Task: estimate the r²SCAN+rVV10 result for Ti2InN(0001) deposited on cubic C(111).
Answer: shortest distance across 2.07 Å

Q: What does r²SCAN+rVV10 give for ZrSi2(010) deposited on LiCoO2(10-14)?
A: The shortest distance across is 2.15 Å and the interface dipole is -0.176 eV.

Q: What does r²SCAN+rVV10 give for Im-3m Mo(110) on I41/amd BaCu2O2(001)?
A: The shortest distance across is 1.87 Å and the interface dipole is 2.60 eV.

Task: estimate the r²SCAN+rVV10 result for TiSi2(010) [Cmcm] deposited on SnSe(111) [Cmcm].
Answer: shortest distance across 2.51 Å and interface dipole -0.0872 eV

Q: What does r²SCAN+rVV10 give for ZrMo2(110) deposited on SnWO4(010)?
A: The shortest distance across is 2.07 Å and the interface dipole is 0.173 eV.

Task: estimate the r²SCAN+rVV10 result for CsBr(100) deposited on InP(100), fit 2.
Answer: shortest distance across 2.84 Å

Q: What does r²SCAN+rVV10 give for Im-3m Fe(110) on Pnma MoO3(100)?
A: The shortest distance across is 1.94 Å and the interface dipole is -1.41 eV.

Q: What does r²SCAN+rVV10 give for Ag(110) deposited on BeTe(110)?
A: The shortest distance across is 2.45 Å and the interface dipole is -0.230 eV.

Q: What does r²SCAN+rVV10 give for Bi2OS2(001) deposited on cubic C(100)?
A: The shortest distance across is 1.81 Å.

Q: What does r²SCAN+rVV10 give for Fm-3m TiC(100) on F-43m AgI(100)?
A: The shortest distance across is 2.20 Å and the interface dipole is -0.905 eV.

Q: What does r²SCAN+rVV10 give for Ru(10-10) deposited on Ga2AsP(001) [zincblende (100)]?
A: The shortest distance across is 2.29 Å and the interface dipole is 0.448 eV.

Q: What does r²SCAN+rVV10 give for P-6m2 MoP(10-10) on P21/c HfO2(11-1)?
A: The shortest distance across is 1.62 Å and the interface dipole is 0.892 eV.